Compound; System; Theory; Remark; Result
α-Al2O3(0001) bearing 15.3 bridging OH per nm² (hydroxylated); reaction O-H* + NbF5 → O-NbF4* + HF (first ligand exchange), 1.37 nm² supercell; transition-state theory on r2SCAN+rVV10; "this method missed its lab check on barriers; other bonds change too"; "log10 of the rate constant of crossing the barrier in s⁻¹ (from the adsorbed state, 100 °C) 3.8; log10 of the rate constant of crossing the barrier in s⁻¹ (from the adsorbed state, 200 °C) 5.5; log10 of the rate constant of crossing the barrier in s⁻¹ (from the adsorbed state, 300 °C) 6.5; log10 of the rate constant of crossing the barrier in s⁻¹ (from the adsorbed state, 400 °C) 7.3"
β-Si3N4(0001) bearing 6.0 NH2 groups and 6.0 NH groups per nm²; "reaction N-SiH(NMe2)2* + NH2 → N-SiH(NH2)(NMe2)* + NMe2 (ligand's substitution by a radical; following N-H* + SiH(NMe2)3 → N-SiH(NMe2)2* + HNMe2; the grafted Si is bonded to one NH of the surface), 1.50 nm² surface cell"; transition-state theory on HSE06-D3(BJ)//r2SCAN+rVV10; "not checked against measurements; a barrierless path may exist; an electron probably moves on adsorption; the surface has already gained unpaired spins"; "log10 of the rate constant of crossing the barrier in s⁻¹ (from the adsorbed state, 100 °C) 7.5; log10 of the rate constant of crossing the barrier in s⁻¹ (from the adsorbed state, 200 °C) 8.7; log10 of the rate constant of crossing the barrier in s⁻¹ (from the adsorbed state, 300 °C) 9.5; log10 of the rate constant of crossing the barrier in s⁻¹ (from the adsorbed state, 400 °C) 10.1"
2×1 reconstruction of the clean Ge(001) surface; reaction Pb (adatom) + Ge (top layer) → Pb (top layer) + Ge (adatom) (an adatom's exchange into the top layer), 2.56 nm² surface cell; transition-state theory on r2SCAN+rVV10; not checked against measurements; "log10 of the rate constant of crossing the barrier in s⁻¹ (300 °C) 2.0; log10 of the rate constant of crossing the barrier in s⁻¹ (400 °C) 3.6; log10 of the rate constant of crossing the barrier in s⁻¹ (500 °C) 4.7"
non-crystalline SiO2 bearing 4.1 surface OH groups per nm²; "reaction O-H* + O-Sn(OMe)3* → (O)2Sn(OMe)2* + MeOH (later ligand exchange; following O-H* + Sn(OMe)4 → O-Sn(OMe)3* + MeOH; the grafted Sn is bonded to one O and one OH of the surface), 1.45 nm² supercell"; transition-state theory on rev-vdW-DF2//r2SCAN+rVV10; "r2SCAN+rVV10 missed its lab check on barriers; one patch of a glass that a learned potential made; the products lie above the transition state"; "log10 of the rate constant of crossing the barrier in s⁻¹ (100 °C) 6.9; log10 of the rate constant of crossing the barrier in s⁻¹ (200 °C) 8.1; log10 of the rate constant of crossing the barrier in s⁻¹ (300 °C) 8.9; log10 of the rate constant of crossing the barrier in s⁻¹ (400 °C) 9.5"
Si(100)-(2×1), with one NH2 and one H on each dimer, and every NH2 on the same side of the row; reaction N-H* + ZrCp(NMe2)3 → N-Zr(C5H5)(NMe2)2* + HNMe2 (first ligand exchange), 1.18 nm² cell; transition-state theory on HSE06-D3(BJ)//r2SCAN+rVV10; r2SCAN+rVV10 missed its lab check on barriers; "log10 of the rate constant of crossing the barrier in s⁻¹ (from the adsorbed state, 100 °C) 6.1; log10 of the rate constant of crossing the barrier in s⁻¹ (from the adsorbed state, 200 °C) 7.2; log10 of the rate constant of crossing the barrier in s⁻¹ (from the adsorbed state, 300 °C) 8.0; log10 of the rate constant of crossing the barrier in s⁻¹ (from the adsorbed state, 400 °C) 8.5"
Ta(110) with 0.8 Br/nm² on the terrace; etch step *TaBr + *Br → TaBr2(g) (the Ta is an adatom, and takes Br from the terrace), 1.23 nm² surface cell; transition-state theory on RPBE//r2SCAN+rVV10; "not checked against measurements; its electronic state is in doubt; the products lie above the transition state"; "log10 of the rate constant of crossing the barrier in s⁻¹ (25 °C) 3.3; log10 of the rate constant of crossing the barrier in s⁻¹ (250 °C) 7.3; log10 of the rate constant of crossing the barrier in s⁻¹ (600 °C) 9.4"
slab of Ge(100)-(2×1) with one OH and one H bonded to every dimer, OH lining one side of the row and H the other; etch step (*Ge)2(*GeH)Ge(OH) + HF(g) + H2O(g) → (*Ge)2GeF(OH) + *GeH2 + H2O(g) (HF breaking the Ge-Ge dimer bond, with H2O as the proton's relay), Ge centre, initial d(Ge–O) = 1.80 Å, d(Ge–Ge) = 2.44, 2.45, 2.51 Å, breaking the bond initially 2.51 Å long, 1.28 nm² cell; transition-state theory on HSE06-D3(BJ)//r2SCAN+rVV10; "r2SCAN+rVV10 missed its lab check on barriers; a higher saddle may lie on the way"; "log10 of the rate constant of crossing the barrier in s⁻¹ (from the adsorbed state, 25 °C) -22.6; log10 of the rate constant of crossing the barrier in s⁻¹ (from the adsorbed state, 250 °C) -7.0; log10 of the rate constant of crossing the barrier in s⁻¹ (from the adsorbed state, 600 °C) 1.4"
clean Cu(111); reaction NH3 → NH2* + H* (dissociative adsorption), 0.88 nm² surface cell; transition-state theory on rev-vdW-DF2//r2SCAN+rVV10; r2SCAN+rVV10 missed its lab check on barriers; "log10 of the rate constant of crossing the barrier in s⁻¹ (from the adsorbed state, 300 °C) -0.1; log10 of the rate constant of crossing the barrier in s⁻¹ (from the adsorbed state, 400 °C) 1.8"
clean Al(111); "reaction OMe* + H* → MeOH (ligand's removal by adsorbed hydrogen; following MeOH → OMe* + H*), 1.10 nm² surface cell"; transition-state theory on RPBE//r2SCAN+rVV10; not checked against measurements; "log10 of the rate constant of crossing the barrier in s⁻¹ (100 °C) 2.5; log10 of the rate constant of crossing the barrier in s⁻¹ (200 °C) 4.9; log10 of the rate constant of crossing the barrier in s⁻¹ (300 °C) 6.4; log10 of the rate constant of crossing the barrier in s⁻¹ (400 °C) 7.5"
otherwise clean InN(10-10); "reaction Ga(C2H5)3(g) + NH2* → NH(Ga(C2H5)2)* + C2H6(g) (exchange with a surface group; the two bonds swap partners) at a surface In atom, a neighbouring N bears H, 1.61 nm² cell"; transition-state theory on rev-vdW-DF2//r2SCAN+rVV10; "not checked against measurements; a higher saddle may lie on the way; other bonds change too; the surface rearranged as it relaxed"; "log10 of the rate constant of crossing the barrier in s⁻¹ (from an intermediate, 400 °C) -5.2; log10 of the rate constant of crossing the barrier in s⁻¹ (from an intermediate, 550 °C) -1.8; log10 of the rate constant of crossing the barrier in s⁻¹ (from an intermediate, 700 °C) 0.5"
hydroxylated rutile SnO2(110), with 4.7 terminal OH and 4.7 bridging OH per nm²; "reaction O-In(NMe2)2* + H2O → O-In(NMe2)(OH)* + HNMe2 (co-reactant's ligand exchange; following O-H* + In(NMe2)3 → O-In(NMe2)2* + HNMe2; the grafted In is bonded to one O and one OH of the surface), 1.29 nm² cell"; transition-state theory on rev-vdW-DF2//r2SCAN+rVV10; "r2SCAN+rVV10 missed its lab check on barriers; sensitive to the slab's thickness; the products lie above the transition state; the starting fragment isn't quite the equation's"; "log10 of the rate constant of crossing the barrier in s⁻¹ (from the adsorbed state, 100 °C) 7.3; log10 of the rate constant of crossing the barrier in s⁻¹ (from the adsorbed state, 200 °C) 8.5; log10 of the rate constant of crossing the barrier in s⁻¹ (from the adsorbed state, 300 °C) 9.3; log10 of the rate constant of crossing the barrier in s⁻¹ (from the adsorbed state, 400 °C) 9.9"
hydroxylated monoclinic HfO2(001), with 7.6 bridging OH per nm²; "reaction O-H* + O-GaMe2* → (O)2GaMe* + CH4 (later ligand exchange; following O-H* + GaMe3 → O-GaMe2* + CH4; the grafted Ga is bonded to two O of the surface), 1.06 nm² supercell"; transition-state theory on rev-vdW-DF2//r2SCAN+rVV10; "r2SCAN+rVV10 missed its lab check on barriers; may be largely strain"; "log10 of the rate constant of crossing the barrier in s⁻¹ (100 °C) -6.8; log10 of the rate constant of crossing the barrier in s⁻¹ (200 °C) -2.8; log10 of the rate constant of crossing the barrier in s⁻¹ (300 °C) -0.2; log10 of the rate constant of crossing the barrier in s⁻¹ (400 °C) 1.6"
hydroxylated wurtzite ZnO(0001), with 5.6 bridging OH per nm²; reaction O-H* + AlMe2(OiPr) → O-AlMe(OiPr)* + CH4 (first ligand exchange), 1.08 nm² cell; transition-state theory on HSE06-D3(BJ)//r2SCAN+rVV10; "r2SCAN+rVV10 missed its lab check on barriers; the polar slab has an unscreened field"; "log10 of the rate constant of crossing the barrier in s⁻¹ (from an intermediate, 100 °C) -1.4; log10 of the rate constant of crossing the barrier in s⁻¹ (from an intermediate, 200 °C) 1.6; log10 of the rate constant of crossing the barrier in s⁻¹ (from an intermediate, 300 °C) 3.5; log10 of the rate constant of crossing the barrier in s⁻¹ (from an intermediate, 400 °C) 4.9"
AlN(10-10) with Al-NH2 and N-H surface groups, one on each top Al and N atom; reaction N-H* + AlHMe2 → N-AlMe2* + H2 (first ligand exchange), 0.93 nm² surface cell; transition-state theory on r2SCAN+rVV10; this method missed its lab check on barriers; "log10 of the rate constant of crossing the barrier in s⁻¹ (from the adsorbed state, 100 °C) 3.0; log10 of the rate constant of crossing the barrier in s⁻¹ (from the adsorbed state, 200 °C) 5.1; log10 of the rate constant of crossing the barrier in s⁻¹ (from the adsorbed state, 300 °C) 6.5; log10 of the rate constant of crossing the barrier in s⁻¹ (from the adsorbed state, 400 °C) 7.4"
bare MgO(100); reaction WF6 → WF5* + F* (dissociative adsorption), 1.41 nm² cell; transition-state theory on HSE06-D3(BJ)//r2SCAN+rVV10; r2SCAN+rVV10 missed its lab check on barriers; "log10 of the rate constant of crossing the barrier in s⁻¹ (from the adsorbed state, 100 °C) -4.2; log10 of the rate constant of crossing the barrier in s⁻¹ (from the adsorbed state, 200 °C) -0.4; log10 of the rate constant of crossing the barrier in s⁻¹ (from the adsorbed state, 300 °C) 2.0; log10 of the rate constant of crossing the barrier in s⁻¹ (from the adsorbed state, 400 °C) 3.7"
zinc-blende ZnS(110), with one H2S for each top Zn, a third of them split into SH and H; etch step *Zn + *SH + HF(g) + H2O(g) → *Zn-F + H2O(g) + H2S(g) (HF turning SH into H2S, with H2O as the proton's relay), 1.22 nm² cell; transition-state theory on r2SCAN+rVV10; "not checked against measurements; a lower path may exist; the products lie above the transition state; the reference surface relaxed to a lower form"; "log10 of the rate constant of crossing the barrier in s⁻¹ (from the adsorbed state, 25 °C) -4.9; log10 of the rate constant of crossing the barrier in s⁻¹ (from the adsorbed state, 250 °C) 2.3; log10 of the rate constant of crossing the barrier in s⁻¹ (from the adsorbed state, 600 °C) 6.1"
GaF3(01-12) at its fivefold site; ligand transfer F* + BBr3 → Br* + BFBr2, which hands Br to a top Ga atom (originally bonded to 5 F), 2.01 nm² surface cell; transition-state theory on r2SCAN+rVV10; "this method missed its lab check on barriers; a lower path may exist; the products lie above the transition state; the saddle may be that of another motion"; "log10 of the rate constant of crossing the barrier in s⁻¹ (from the adsorbed state, 150 °C) 11.1; log10 of the rate constant of crossing the barrier in s⁻¹ (from the adsorbed state, 250 °C) 11.4; log10 of the rate constant of crossing the barrier in s⁻¹ (from the adsorbed state, 350 °C) 11.7"
Ni(111) with 1.2 I per nm² on its terrace; etch step *NiI + *I → NiI2(g) (the Ni is an adatom, and takes I from the terrace), 0.83 nm² cell; transition-state theory on RPBE//r2SCAN+rVV10; "not checked against measurements; the products lie above the transition state"; "log10 of the rate constant of crossing the barrier in s⁻¹ (25 °C) 10.5; log10 of the rate constant of crossing the barrier in s⁻¹ (250 °C) 11.3; log10 of the rate constant of crossing the barrier in s⁻¹ (600 °C) 11.8"
otherwise uncovered Si0.5Ge0.5(001)-2×1, commensurate with the silicon lattice at −2.0% strain; "reaction BH* → B* + H* (decomposition of an adsorbed fragment; the group's H moves to a surface Si atom that is two bonds from its site) bridging the two atoms of one dimer (Si and Si), 2.36 nm² surface cell"; transition-state theory on RPBE//r2SCAN+rVV10; "r2SCAN+rVV10 missed its lab check on barriers; may be too high, as neighbouring dimers tilt alike at a saddle; one random arrangement of the alloy"; "log10 of the rate constant of crossing the barrier in s⁻¹ (400 °C) 2.5; log10 of the rate constant of crossing the barrier in s⁻¹ (600 °C) 5.0; log10 of the rate constant of crossing the barrier in s⁻¹ (800 °C) 6.5; log10 of the rate constant of crossing the barrier in s⁻¹ (1000 °C) 7.6"
fluorinated β-Ga2O3(010), θ(F) = 11.6 nm⁻²; ligand transfer F* + TiBr4 → Br* + TiFBr3, which hands Br to a top Ga atom (originally bonded to 3 F and 2 O), 1.37 nm² surface cell; transition-state theory on ωB97M-V//r2SCAN+rVV10; "r2SCAN+rVV10 missed its lab check on barriers; a higher saddle may lie on the way; the products lie above the transition state; the surface is metastable, as it has a lower form"; "log10 of the rate constant of crossing the barrier in s⁻¹ (from the adsorbed state, 150 °C) 5.7; log10 of the rate constant of crossing the barrier in s⁻¹ (from the adsorbed state, 250 °C) 7.0; log10 of the rate constant of crossing the barrier in s⁻¹ (from the adsorbed state, 350 °C) 7.9"
otherwise clean GaN(10-10), strained by +1.5% in its plane; reaction H* + H* → H2(g) (recombinative desorption) at two bonded surface atoms (Ga-H and N-H), 1.35 nm² cell; transition-state theory on r2SCAN+rVV10; this method missed its lab check on barriers; "log10 of the rate constant of crossing the barrier in s⁻¹ (700 °C) 1.5; log10 of the rate constant of crossing the barrier in s⁻¹ (900 °C) 3.5; log10 of the rate constant of crossing the barrier in s⁻¹ (1100 °C) 5.0"
clean GaAs(001)-c(4×4)β surface; reaction AsH2C(CH3)3(g) → AsHC(CH3)3* + H* (dissociative adsorption) at the two atoms of one dimer (bare As and bare As), central dimer of the block, 1.28 nm² surface cell; transition-state theory on r2SCAN+rVV10; this method missed its lab check on barriers; "log10 of the rate constant of crossing the barrier in s⁻¹ (from the adsorbed state, 400 °C) 0.6; log10 of the rate constant of crossing the barrier in s⁻¹ (from the adsorbed state, 550 °C) 2.8; log10 of the rate constant of crossing the barrier in s⁻¹ (from the adsorbed state, 700 °C) 4.3"
clean silicon (001) 2×1 surface under an equibiaxial in-plane strain of +3.0%; "reaction Bi (second layer) + Si (top layer) → Bi (top layer) + Si (second layer) (direct exchange between the top two layers; the two bonded atoms swap places directly, with no adatom or vacancy to help), 2.51 nm² surface cell"; transition-state theory on rev-vdW-DF2//r2SCAN+rVV10; "not checked against measurements; a bare dimer is flat rather than buckled in some state; its electronic state is in doubt; on this stretched face a flat dimer may be lower"; "log10 of the rate constant of crossing the barrier in s⁻¹ (from an intermediate, 400 °C) 8.6; log10 of the rate constant of crossing the barrier in s⁻¹ (from an intermediate, 600 °C) 9.6; log10 of the rate constant of crossing the barrier in s⁻¹ (from an intermediate, 800 °C) 10.3; log10 of the rate constant of crossing the barrier in s⁻¹ (from an intermediate, 1000 °C) 10.7"